First-principles data

Task: estimate the DFT (r2SCAN) result for a neutral phosphorus monovacancy in CoNbP [Pnma] (P-rich limit).
Answer: defect formation enthalpy ΔHf 3.72 eV

Q: What does r2SCAN with HSE06 band edges give for O vacancy in ScInO3 [R-3] (remark: further charges may be stable)?
A: The zero-phonon line energy E_ZPL for capture of a hole by the defect with charge +1 is 2.72 eV, the Franck–Condon shift for hole capture at charge +1 is 1.06 eV, the average phonon energy ⟨ħω⟩ for hole trapping at a defect of charge +1 is 44 meV, the lower bound on the Huang–Rhys factor S for hole capture in charge state +1 is 24.0, the classical hole capture barrier (q = +1) is 0.65 eV and the peak emission energy Eem for hole capture at charge +1 (if radiative) is 1.66 eV.